Simulation summary

When monoclinic CSi₂O₆ in C2 is calculated with DFT-PBEsol, the formation energy is -2.21 eV/atom. We ran DFT-PBEsol on rhombohedral ordered Sn₀.₂Si₀.₈C in R3m and found that its lattice constant a is 3.173 Å, its lattice constant c is 39.21 Å, its density is 4.241 g/cm³, its mean distance to the nearest neighbour is 1.902 Å, its shortest distance from C to its first shell of neighbours is 1.850 Å and its longest distance from C to its first shell of neighbours is 2.052 Å.